DFT results

* Li₂NiBr₅ (Cm, No. 8): DFT-PBEsol mean distance d_avg of the 5 nearest atoms from the Ni site 2.397 Å
* Ru₂PtNiAl₄ (P4mm, No. 99): DFT-r2SCAN calculated energy gap 0.00 eV
* RuCrP₂ (Pmc2₁, No. 26): SevenNet-0 (machine-learned potential) V/N 12.6 Å^3/atom
* Sc6Bi2SbTe3 (C2/m), -3% biaxial strain in the (001) plane: r²SCAN+SOC V/N 25.3 Å^3/atom